We ran r2SCAN meta-GGA on CaLa2ZrO6 [R-3] and found that its C$_{15}$ is -13.7 GPa. We ran r2SCAN+rVV10 on orthorhombic Rb$_4$P$_{21}$I [#63] and found that its C$_{44}$ is 4.8 GPa, its C$_{55}$ is 13.9 GPa and its C$_{66}$ is 9.7 GPa. When monoclinic Pd(NO$_3$)$_2$·2H$_2$O [#14] is calculated with r2SCAN+rVV10, the C$_{46}$ is 3.6 GPa. We ran r2SCAN meta-GGA on tetragonal La$_2$Ir$_4$Ge$_3$Sb [#115] and found that its C$_{11}$ is 229 GPa, its C$_{12}$ is 109 GPa, its C$_{13}$ is 127 GPa, its C$_{33}$ is 236 GPa, its C$_{44}$ is 68.3 GPa and its C$_{66}$ is 62.0 GPa. We ran r2SCAN meta-GGA on monoclinic LaAg$_9$Zn$_3$ [#12] and found that its C$_{44}$ is 36.5 GPa, its C$_{55}$ is 19.1 GPa, its C$_{66}$ is 19.7 GPa, its C$_{15}$ is -4.3 GPa, its C$_{25}$ is -2.0 GPa and its C$_{35}$ is 1.1 GPa. When monoclinic Na$_2$Tl$_2$B$_{10}$O$_{17}$ [#15] is calculated with r2SCAN meta-GGA, the C$_{11}$ is 61.2 GPa, the C$_{12}$ is -7.8 GPa, the C$_{13}$ is 24.6 GPa, the C$_{22}$ is 94.4 GPa, the C$_{23}$ is 4.9 GPa and the C$_{33}$ is 74.2 GPa. When monoclinic Sc$_2$Pd$_2$Al$_3$ [#12] is calculated with r2SCAN meta-GGA, the C$_{46}$ is -4.0 GPa. When orthorhombic Mn$_2$Co$_3$Al [#65] is calculated with r2SCAN meta-GGA, the C$_{44}$ is 167 GPa, the C$_{55}$ is 169 GPa and the C$_{66}$ is 81.2 GPa.